r²SCAN run on L21 Ni2VGa, (211) face, no spin finished: work function = 4.44 eV